* methylated a-SiO2 slab modeling SiOCH, bearing 2.8 Si-CH3 groups and 1.4 OH groups per nm², RuO4 adsorbed on a full inhibitor layer of acetic acid (bound by AcOH + OH* → C2H3O2* + H2O; 0.7 per nm²), 1.45 nm² surface unit cell: transition-state theory on HSE06-D3(BJ)//r²SCAN+rVV10 (remark: not checked against measurements; one patch of a glass that a learned potential made; the slab may have a lower form; with estimated vibrations) activation energy of non-dissociative desorption at 250 °C (Arrhenius) 0.56 eV, common logarithm of k_des in s⁻¹ for the molecularly adsorbed species leaving intact at 150 °C 8.7, common logarithm of k_des in s⁻¹ for the molecularly adsorbed species leaving intact at 250 °C 10.0, common logarithm of k_des in s⁻¹ for the molecularly adsorbed species leaving intact at 350 °C 10.9
* clean (110) surface of molybdenum, MoOCl4 adsorbed on a full inhibitor layer of (dimethylamino)trimethylsilane (bound by SiMe3(NMe2) → SiC5H14N* + ½ H2; 2.0 per nm²), less one molecule per cell,, 1.54 nm² surface unit cell: transition-state theory on optB88-vdW//r²SCAN+rVV10 (remark: not checked against measurements; with estimated vibrations) activation energy of non-dissociative desorption at 400 °C (Arrhenius) 6.42 eV, common logarithm of k_des in s⁻¹ for the molecularly adsorbed species leaving intact at 250 °C -44.3, common logarithm of k_des in s⁻¹ for the molecularly adsorbed species leaving intact at 400 °C -30.5, common logarithm of k_des in s⁻¹ for the molecularly adsorbed species leaving intact at 550 °C -21.8
* bare Ru(0001), 1-octanethiol adsorbed, 1.57 nm² cell: transition-state theory on r²SCAN+rVV10 (remark: crowded by its periodic images) activation energy of non-dissociative desorption at 250 °C (Arrhenius) 2.68 eV, log₁₀ of the Arrhenius prefactor for desorption of the intact molecule, in s⁻¹, at 250 °C 20.3, common logarithm of k_des in s⁻¹ for the molecularly adsorbed species leaving intact at 150 °C -11.7, common logarithm of k_des in s⁻¹ for the molecularly adsorbed species leaving intact at 250 °C -5.6, common logarithm of k_des in s⁻¹ for the molecularly adsorbed species leaving intact at 350 °C -1.4, common logarithm of k_des in s⁻¹ for the molecularly adsorbed species leaving intact at 450 °C 1.5
* amorphous Si3N4 with 4.3 NH2 and 4.3 NH per nm², (2,4-dimethylpentadienyl)(ethylcyclopentadienyl)ruthenium adsorbed on a full inhibitor layer of acetic acid (bound by AcOH + NH2* → C2H3O2* + NH3; 4.3 per nm²), less one molecule per cell,, 1.16 nm² cell: transition-state theory on rev-vdW-DF2//r²SCAN+rVV10 (remark: not checked against measurements; one patch of a glass that a learned potential made; the slab has a lower form; with estimated vibrations) activation energy of non-dissociative desorption at 250 °C (Arrhenius) 0.80 eV, common logarithm of k_des in s⁻¹ for the molecularly adsorbed species leaving intact at 150 °C 9.4, common logarithm of k_des in s⁻¹ for the molecularly adsorbed species leaving intact at 250 °C 11.2, common logarithm of k_des in s⁻¹ for the molecularly adsorbed species leaving intact at 350 °C 12.4
* amorphous HfO2 with 6.7 OH/nm², tricarbonyl(trimethylenemethane)ruthenium adsorbed on a full inhibitor layer of trimethoxy(propyl)silane (bound by Si(nPr)(OMe)3 + H* → SiC5H13O2* + CH4O; 2.5 per nm²), less one molecule per cell,, 1.19 nm² surface unit cell: transition-state theory on rev-vdW-DF2//r²SCAN+rVV10 (remark: not checked against measurements; one patch of a glass that a learned potential made; with estimated vibrations) activation energy of non-dissociative desorption at 250 °C (Arrhenius) 0.49 eV, common logarithm of k_des in s⁻¹ for the molecularly adsorbed species leaving intact at 150 °C 11.7, common logarithm of k_des in s⁻¹ for the molecularly adsorbed species leaving intact at 250 °C 12.8
* clean (110) surface of tungsten, trimethylamine adsorbed, 1.13 nm² surface unit cell: transition-state theory on r²SCAN+rVV10 activation energy of non-dissociative desorption at 250 °C (Arrhenius) 1.32 eV, log₁₀ of the Arrhenius prefactor for desorption of the intact molecule, in s⁻¹, at 250 °C 17.0, common logarithm of k_des in s⁻¹ for the molecularly adsorbed species leaving intact at 150 °C 1.2, common logarithm of k_des in s⁻¹ for the molecularly adsorbed species leaving intact at 250 °C 4.3, common logarithm of k_des in s⁻¹ for the molecularly adsorbed species leaving intact at 350 °C 6.3, common logarithm of k_des in s⁻¹ for the molecularly adsorbed species leaving intact at 450 °C 7.7
* amorphous Al2O3 with 7.2 OH/nm², Si3H8 adsorbed, 1.11 nm² surface unit cell: transition-state theory on r²SCAN+rVV10 (remark: not checked against measurements; includes a surface proton's move; one patch of a glass that a learned potential made; the slab has a lower form) activation energy of non-dissociative desorption at 250 °C (Arrhenius) 0.70 eV, log₁₀ of the Arrhenius prefactor for desorption of the intact molecule, in s⁻¹, at 250 °C 17.3, common logarithm of k_des in s⁻¹ for the molecularly adsorbed species leaving intact at 150 °C 8.9, common logarithm of k_des in s⁻¹ for the molecularly adsorbed species leaving intact at 250 °C 10.5, common logarithm of k_des in s⁻¹ for the molecularly adsorbed species leaving intact at 350 °C 11.6, common logarithm of k_des in s⁻¹ for the molecularly adsorbed species leaving intact at 450 °C 12.3
* bare TiN(100), bis(ethylcyclopentadienyl)ruthenium adsorbed on a full inhibitor layer of butyltrihydroxysilane (bound by Si(nBu)(OH)3 → SiC4H11O3* + ½ H2; 5.6 per nm²), less one molecule per cell,, 1.78 nm² cell: transition-state theory on optB88-vdW//r²SCAN+rVV10 (remark: not checked against measurements; with estimated vibrations) activation energy of non-dissociative desorption at 250 °C (Arrhenius) 0.75 eV, common logarithm of k_des in s⁻¹ for the molecularly adsorbed species leaving intact at 150 °C 9.3, common logarithm of k_des in s⁻¹ for the molecularly adsorbed species leaving intact at 250 °C 11.0, common logarithm of k_des in s⁻¹ for the molecularly adsorbed species leaving intact at 350 °C 12.2